- Ar solute at the Σ5(310)[001] STGB in fcc Cu, one solute atom per 0.81 nm²: GGA-PBEsol (remark: the same calculation in r2SCAN missed its lab check) lowest segregation energy, referenced to a substitutional site in bulk Cu (negative values favour segregation) -1.62 eV